Computed values

According to harmonic transition-state theory on rev-vdW-DF2, Ni(CH$_{2}$CHCH$_{2}$)$_{2}$* + H* → Ni(CH$_{2}$CHCH$_{2}$)* + CH$_{3}$CHCH$_{2}$* on NiAl(110) (Al/Ni termination) (remark: this method missed its lab check on barriers) has a log10 of the forward rate constant in s⁻¹ (200 °C, per site at unit coverages) of 7.1, a log10 of the forward rate constant in s⁻¹ (300 °C, per site at unit coverages) of 8.4, a log10 of the forward rate constant in s⁻¹ (400 °C, per site at unit coverages) of 9.3 and a log10 of the backward rate constant in s⁻¹ (300 °C, per site at unit coverages) of 2.5. At the harmonic transition-state theory on optB88-vdW//rev-vdW-DF2 level, MoOCl$_{4}$* → MoCl$_{4}$* + O* on Mo(110) precovered with 5.3 Cl/nm² (lateral cell area: 1.12 nm²) (remark: the same calculation in rev-vdW-DF2 missed its lab check on clean surfaces' barriers; the layer rearranges into a higher form than its reference, and a lower one may exist; it may split as it lands; the saddle has no imaginary mode on a rigid slab; the barrier may be too low, as DFT didn't follow the whole path) shows a log10 of the forward rate constant in s⁻¹ (200 °C) of 7.8, a log10 of the forward rate constant in s⁻¹ (300 °C) of 8.6, a log10 of the forward rate constant in s⁻¹ (400 °C) of 9.2 and a log10 of the backward rate constant in s⁻¹ (300 °C, per site at unit coverages) of 1.2. At the harmonic transition-state theory on r2SCAN+rVV10//rev-vdW-DF2 level, the reaction Co(tmeda)Cl2* + Al(N(CH3)2)2* → Co(tmeda)Cl* + Al(N(CH3)2)2Cl* on Al/Co-terminated CoAl(110) (tmeda: tetramethylethylenediamine) (remark: the same calculation in rev-vdW-DF2 missed its lab check on barriers; the energy of spin polarization is rev-vdW-DF2's; close to its periodic image, so may depend on the cell's size; may be too high, as its change with spin is borrowed; only an estimate, as no saddle converged; the slab's lower magnetic state isn't used) shows a log10 of the forward rate constant in s⁻¹ (200 °C, per site at unit coverages) of 7.5, a log10 of the forward rate constant in s⁻¹ (300 °C, per site at unit coverages) of 8.2, a log10 of the forward rate constant in s⁻¹ (400 °C, per site at unit coverages) of 8.7 and a log10 of the backward rate constant in s⁻¹ (300 °C, per site at unit coverages) of 0.3. At the harmonic transition-state theory on optB88-vdW//rev-vdW-DF2 level, the reaction Si2H6* → 2 SiH3* on Ni/Si-terminated NiSi(111) precovered with 2.6 Si per nm² (lateral cell area: 1.16 nm²) (remark: the same calculation in rev-vdW-DF2 missed its lab check on clean surfaces' barriers) shows a log10 of the forward rate constant in s⁻¹ (200 °C) of 1.6, a log10 of the forward rate constant in s⁻¹ (300 °C) of 3.1, a log10 of the forward rate constant in s⁻¹ (400 °C) of 4.1, a log10 of the backward rate constant in s⁻¹ (300 °C, per site at unit coverages) of -4.9 and a log10 of the reaction probability per collision from the gas (300 °C) of -8.1. At the harmonic transition-state theory on r2SCAN+rVV10//rev-vdW-DF2 level, CCHCHCHCCH$_{2}$CH$_{2}$CO* + O* → CCHCHCHCCHCH$_{2}$CO* + OH* on Rh(111) (remark: the same calculation in rev-vdW-DF2 missed its lab check on barriers; the slab's lower magnetic state isn't used) shows a log10 of the forward rate constant in s⁻¹ (200 °C, per site at unit coverages) of 0.8, a log10 of the forward rate constant in s⁻¹ (300 °C, per site at unit coverages) of 3.0, a log10 of the forward rate constant in s⁻¹ (400 °C, per site at unit coverages) of 4.6 and a log10 of the backward rate constant in s⁻¹ (300 °C, per site at unit coverages) of 3.0. According to harmonic transition-state theory on r2SCAN+rVV10//rev-vdW-DF2, SiCl$_{3}$I_ad → SiCl$_{3}$_ad + I_ad on PtSi (011) (Si-terminated, axes b < a < c) (remark: the same calculation in rev-vdW-DF2 missed its lab check on barriers) has a log10 of the forward rate constant in s⁻¹ (200 °C) of 8.2, a log10 of the forward rate constant in s⁻¹ (300 °C) of 9.0, a log10 of the forward rate constant in s⁻¹ (400 °C) of 9.5, a log10 of the backward rate constant in s⁻¹ (300 °C, per site at unit coverages) of -7.4 and a log10 of the reaction probability per collision from the gas (300 °C) of -3.5. According to harmonic transition-state theory on optB88-vdW//rev-vdW-DF2, the elementary step Si$_{3}$H$_{8}$* + * → SiH$_{3}$SiHSiH$_{3}$* + H* on tetragonal MoSi$_{2}$(112) with Si termination (remark: the same calculation in rev-vdW-DF2 missed its lab check on barriers) has a log10 of the forward rate constant in s⁻¹ (200 °C) of 7.7, a log10 of the forward rate constant in s⁻¹ (300 °C) of 8.5, a log10 of the forward rate constant in s⁻¹ (400 °C) of 9.0, a log10 of the backward rate constant in s⁻¹ (300 °C, per site at unit coverages) of -1.6 and a log10 of the reaction probability per collision from the gas (300 °C) of -2.6. According to harmonic transition-state theory on RPBE//rev-vdW-DF2, the reaction cyclo[CH2CH2CH2CH2CH2]* → cyclo[CH2CH2CH2CH2CH]* + H* on Al-terminated γ-TiAl(110) (remark: the reactant is unbound in this method, so this means little) has a log10 of the forward rate constant in s⁻¹ (200 °C) of -5.1, a log10 of the forward rate constant in s⁻¹ (300 °C) of -2.1 and a log10 of the forward rate constant in s⁻¹ (400 °C) of 0.0. According to harmonic transition-state theory on RPBE//rev-vdW-DF2, the reaction cyclo[CH2CHCHCHCHCH]* → C6H6* + H* on Ru(10-11) (remark: the saddle is mainly another motion than the bond's breaking) has a log10 of the forward rate constant in s⁻¹ (200 °C) of 8.5, a log10 of the forward rate constant in s⁻¹ (300 °C) of 9.2, a log10 of the forward rate constant in s⁻¹ (400 °C) of 9.6 and a log10 of the backward rate constant in s⁻¹ (300 °C, per site at unit coverages) of 3.1. At the harmonic transition-state theory on optB88-vdW//rev-vdW-DF2 level, the reaction B2* → 2 B* on Si-terminated C54-TiSi2(111) (remark: the same calculation in rev-vdW-DF2 missed its lab check on barriers; the saddle has no imaginary mode on a rigid slab; the surface itself rearranges; the barrier may be too low, as DFT didn't follow the whole path) shows a log10 of the forward rate constant in s⁻¹ (200 °C) of -2.8, a log10 of the forward rate constant in s⁻¹ (300 °C) of 0.0 and a log10 of the forward rate constant in s⁻¹ (400 °C) of 1.9. According to harmonic transition-state theory on optB88-vdW//rev-vdW-DF2, the reaction Ni(iPr-dad)* → Ni(CH3CH(CH2)NCHCHNCH(CH3)CH3)* + H* on Ni-terminated δ-Ni2Si(100) (axes b < a < c) (iPr-dad: 1,4-diisopropyl-1,4-diazabutadiene) (remark: the same calculation in rev-vdW-DF2 missed its lab check on barriers) has a log10 of the forward rate constant in s⁻¹ (200 °C) of 1.0, a log10 of the forward rate constant in s⁻¹ (300 °C) of 3.1, a log10 of the forward rate constant in s⁻¹ (400 °C) of 4.5 and a log10 of the backward rate constant in s⁻¹ (300 °C, per site at unit coverages) of 9.5. At the harmonic transition-state theory on RPBE//rev-vdW-DF2 level, dissociation of adsorbed NbCl$_{4}$ into NbCl$_{3}$* and Cl* on Si-terminated NbSi$_{2}$(10$\bar{1}$2) (remark: the saddle is mainly another motion than the bond's breaking) shows a log10 of the forward rate constant in s⁻¹ (200 °C) of 12.3, a log10 of the forward rate constant in s⁻¹ (300 °C) of 12.4 and a log10 of the forward rate constant in s⁻¹ (400 °C) of 12.5. According to harmonic transition-state theory on r2SCAN+rVV10//rev-vdW-DF2, W(CO)$_{5}$* dissociation into W(CO)$_{4}$* and CO* on W(110) (remark: the same calculation in rev-vdW-DF2 missed its lab check on barriers) has a log10 of the forward rate constant in s⁻¹ (200 °C) of 9.7, a log10 of the forward rate constant in s⁻¹ (300 °C) of 10.2, a log10 of the forward rate constant in s⁻¹ (400 °C) of 10.6 and a log10 of the backward rate constant in s⁻¹ (300 °C, per site at unit coverages) of 8.0. At the harmonic transition-state theory on r2SCAN+rVV10//rev-vdW-DF2 level, dissociation of adsorbed CH$_{3}$CHC into CH$_{2}$CHC* and H* on Al-terminated Al$_{3}$Ta(110) (remark: the same calculation in rev-vdW-DF2 missed its lab check on barriers) shows a log10 of the forward rate constant in s⁻¹ (200 °C) of -1.9, a log10 of the forward rate constant in s⁻¹ (300 °C) of 0.7, a log10 of the forward rate constant in s⁻¹ (400 °C) of 2.6 and a log10 of the backward rate constant in s⁻¹ (300 °C, per site at unit coverages) of 6.3. According to harmonic transition-state theory on optB88-vdW//rev-vdW-DF2, the reaction CH2CH* → CH2C* + H* on Ru/Si-terminated CsCl-type RuSi(110) (remark: the same calculation in rev-vdW-DF2 missed its lab check on barriers) has a log10 of the forward rate constant in s⁻¹ (200 °C) of 11.0, a log10 of the forward rate constant in s⁻¹ (300 °C) of 11.4, a log10 of the forward rate constant in s⁻¹ (400 °C) of 11.7 and a log10 of the backward rate constant in s⁻¹ (300 °C, per site at unit coverages) of 10.5. At the harmonic transition-state theory on optB88-vdW//rev-vdW-DF2 level, the surface reaction SiH$_{2}$OC(CH$_{3}$)(CHC(CH$_{3}$)(O))_ads → acac_ads + SiH$_{2}$_ads on Ir(111) (acac: acetylacetonate) (remark: the same calculation in rev-vdW-DF2 missed its lab check on barriers; a pose with a barely broken bond is lower; only an estimate, as no saddle converged; further bonds break past the saddle) shows a log10 of the forward rate constant in s⁻¹ (200 °C) of 11.4, a log10 of the forward rate constant in s⁻¹ (300 °C) of 11.7 and a log10 of the forward rate constant in s⁻¹ (400 °C) of 11.9. According to harmonic transition-state theory on r2SCAN+rVV10//rev-vdW-DF2, the reaction Al(C2H5)2(Cp)* → Al(C2H5)(Cp)* + C2H5* on Al-terminated θ-CuAl2(001) (remark: the same calculation in rev-vdW-DF2 missed its lab check on barriers) has a log10 of the forward rate constant in s⁻¹ (200 °C) of 9.8, a log10 of the forward rate constant in s⁻¹ (300 °C) of 10.3, a log10 of the forward rate constant in s⁻¹ (400 °C) of 10.7 and a log10 of the reaction probability per collision from the gas (300 °C) of 0.0. According to harmonic transition-state theory on rev-vdW-DF2, the surface reaction MoF$_{4}$(ads) → MoF$_{3}$(ads) + F(ads) on the Mo/N-terminated (001) plane of β-Mo$_{2}$N (remark: this method missed its lab check on barriers) has a log10 of the forward rate constant in s⁻¹ (200 °C) of 4.6, a log10 of the forward rate constant in s⁻¹ (300 °C) of 6.1, a log10 of the forward rate constant in s⁻¹ (400 °C) of 7.2 and a log10 of the backward rate constant in s⁻¹ (300 °C, per site at unit coverages) of 7.8. At the harmonic transition-state theory on r2SCAN+rVV10//rev-vdW-DF2 level, Co(CH$_{2}$CHCH$_{2}$)(CO)* → Co(CO)* + CH$_{2}$CHCH$_{2}$* on Co/Si-terminated CoSi(100) with 12.8 Si/nm² preadsorbed (lateral cell area: 1.17 nm²) (remark: the same calculation in rev-vdW-DF2 missed its lab check on clean surfaces' barriers; the surface itself rearranges; the layer rearranges into a higher form than its reference, and a lower one may exist; the slab's lower magnetic state isn't used) shows a log10 of the forward rate constant in s⁻¹ (200 °C) of 1.4, a log10 of the forward rate constant in s⁻¹ (300 °C) of 3.5, a log10 of the forward rate constant in s⁻¹ (400 °C) of 5.0 and a log10 of the backward rate constant in s⁻¹ (300 °C, per site at unit coverages) of -3.4. According to harmonic transition-state theory on r2SCAN+rVV10//rev-vdW-DF2, the decomposition of the HCl adsorbate to Cl and H adatoms on silicon-terminated Mo$_{5}$Si$_{3}$(110) (remark: the same calculation in rev-vdW-DF2 missed its lab check on barriers) has a log10 of the forward rate constant in s⁻¹ (200 °C) of 11.6, a log10 of the forward rate constant in s⁻¹ (300 °C) of 11.6, a log10 of the forward rate constant in s⁻¹ (400 °C) of 11.6, a log10 of the backward rate constant in s⁻¹ (300 °C, per site at unit coverages) of -4.5 and a log10 of the reaction probability per collision from the gas (300 °C) of -0.5. At the harmonic transition-state theory on optB88-vdW//rev-vdW-DF2 level, the bond scission of adsorbed CH$_{3}$N(CH$_{2}$)CH$_{3}$ that gives CH$_{3}$N(CH$_{2}$)CH$_{2}$* and H* on platinum (111) (remark: the same calculation in rev-vdW-DF2 missed its lab check on barriers) shows a log10 of the forward rate constant in s⁻¹ (200 °C) of 8.4, a log10 of the forward rate constant in s⁻¹ (300 °C) of 9.5, a log10 of the forward rate constant in s⁻¹ (400 °C) of 10.3 and a log10 of the backward rate constant in s⁻¹ (300 °C, per site at unit coverages) of 8.5. At the harmonic transition-state theory on rev-vdW-DF2 level, the surface reaction cyclo[CH$_{2}$CH$_{2}$CH$_{2}$CHCH](ads) → cyclo[CH$_{2}$CH$_{2}$CHCHCH](ads) + H(ads) on Co(0001) (remark: this method missed its lab check on barriers) shows a log10 of the forward rate constant in s⁻¹ (200 °C) of 9.8, a log10 of the forward rate constant in s⁻¹ (300 °C) of 10.4, a log10 of the forward rate constant in s⁻¹ (400 °C) of 10.8, a log10 of the backward rate constant in s⁻¹ (300 °C, per site at unit coverages) of 8.6 and a log10 of the reaction probability per collision from the gas (300 °C) of 0.0. At the harmonic transition-state theory on r2SCAN+rVV10//rev-vdW-DF2 level, the reaction HCN* → CN* + H* on Ni(111) (remark: the same calculation in rev-vdW-DF2 missed its lab check on barriers) shows a log10 of the forward rate constant in s⁻¹ (200 °C) of 4.1, a log10 of the forward rate constant in s⁻¹ (300 °C) of 5.9, a log10 of the forward rate constant in s⁻¹ (400 °C) of 7.1, a log10 of the backward rate constant in s⁻¹ (300 °C, per site at unit coverages) of 4.3 and a log10 of the reaction probability per collision from the gas (300 °C) of 0.0. At the harmonic transition-state theory on rev-vdW-DF2 level, the elementary step HCN* → CH* + N* on the Si-terminated (011) surface of MnP-type RhSi (axes b < a < c) (remark: this method missed its lab check on barriers) shows a log10 of the forward rate constant in s⁻¹ (200 °C) of -11.1, a log10 of the forward rate constant in s⁻¹ (300 °C) of -7.0, a log10 of the forward rate constant in s⁻¹ (400 °C) of -4.0, a log10 of the backward rate constant in s⁻¹ (300 °C, per site at unit coverages) of 4.4 and a log10 of the reaction probability per collision from the gas (300 °C) of -14.9. At the harmonic transition-state theory on optB88-vdW//rev-vdW-DF2 level, dissociation of adsorbed COOH into CO$_{2}$* and H* on Si-terminated NiSi$_{2}$(111) (remark: the same calculation in rev-vdW-DF2 missed its lab check on barriers) shows a log10 of the forward rate constant in s⁻¹ (200 °C) of 3.8, a log10 of the forward rate constant in s⁻¹ (300 °C) of 5.2, a log10 of the forward rate constant in s⁻¹ (400 °C) of 6.1 and a log10 of the backward rate constant in s⁻¹ (300 °C, per site at unit coverages) of 3.3. According to harmonic transition-state theory on r2SCAN+rVV10//rev-vdW-DF2, the reaction Ta((CH3)3CN)(N(CH3)2)(NH3)* → Ta((CH3)3CN)(N(CH3)2)* + NH3* on N-terminated ε-TaN(10-11) (remark: the same calculation in rev-vdW-DF2 missed its lab check on barriers) has a log10 of the forward rate constant in s⁻¹ (200 °C) of 5.1, a log10 of the forward rate constant in s⁻¹ (300 °C) of 6.7, a log10 of the forward rate constant in s⁻¹ (400 °C) of 7.9 and a log10 of the backward rate constant in s⁻¹ (300 °C, per site at unit coverages) of 2.4. At the harmonic transition-state theory on optB88-vdW//rev-vdW-DF2 level, the bond scission of adsorbed CH$_{3}$C(CH$_{2}$)NH$_{2}$ that gives CH$_{2}$C(CH$_{2}$)NH$_{2}$* and H* on copper (111) (remark: the same calculation in rev-vdW-DF2 missed its lab check on barriers) shows a log10 of the forward rate constant in s⁻¹ (200 °C) of 0.7, a log10 of the forward rate constant in s⁻¹ (300 °C) of 2.7, a log10 of the forward rate constant in s⁻¹ (400 °C) of 4.1, a log10 of the backward rate constant in s⁻¹ (300 °C, per site at unit coverages) of 7.1 and a log10 of the reaction probability per collision from the gas (300 °C) of -6.3. At the harmonic transition-state theory on RPBE//rev-vdW-DF2 level, the reaction Ti(NH2)Br3* + H* → Ti(NH2)Br2* + HBr* on N/Ti-terminated TiN(100) (remark: freeing the products takes more than this barrier; only an estimate, as no saddle converged; a reactant or product has no intact minimum) shows a log10 of the forward rate constant in s⁻¹ (200 °C, per site at unit coverages) of -5.9, a log10 of the forward rate constant in s⁻¹ (300 °C, per site at unit coverages) of -2.3 and a log10 of the forward rate constant in s⁻¹ (400 °C, per site at unit coverages) of 0.3. At the harmonic transition-state theory on rev-vdW-DF2 level, the elementary step SiI* → I* + Si* on the Si-terminated TaSi$_{2}$(10$\bar{1}$2) slab (remark: this method missed its lab check on barriers; the saddle is mainly another motion than the bond's breaking) shows a log10 of the forward rate constant in s⁻¹ (200 °C) of 7.6, a log10 of the forward rate constant in s⁻¹ (300 °C) of 8.4 and a log10 of the forward rate constant in s⁻¹ (400 °C) of 9.0. According to harmonic transition-state theory on rev-vdW-DF2, *W(CO)$_{3}$ → *W(CO)$_{2}$ + *CO on the Si-terminated (112) facet of tetragonal-phase WSi$_{2}$ (remark: this method missed its lab check on barriers) has a log10 of the forward rate constant in s⁻¹ (200 °C) of 4.9, a log10 of the forward rate constant in s⁻¹ (300 °C) of 6.2, a log10 of the forward rate constant in s⁻¹ (400 °C) of 7.2 and a log10 of the backward rate constant in s⁻¹ (300 °C, per site at unit coverages) of 10.1. According to harmonic transition-state theory on optB88-vdW//rev-vdW-DF2, the reaction CH3C(CH2)NCH* → CH3C(CH)NCH* + H* on Si-terminated CoSi2(111) (remark: the same calculation in rev-vdW-DF2 missed its lab check on barriers) has a log10 of the forward rate constant in s⁻¹ (200 °C) of 8.6, a log10 of the forward rate constant in s⁻¹ (300 °C) of 9.3, a log10 of the forward rate constant in s⁻¹ (400 °C) of 9.8 and a log10 of the backward rate constant in s⁻¹ (300 °C, per site at unit coverages) of 8.1.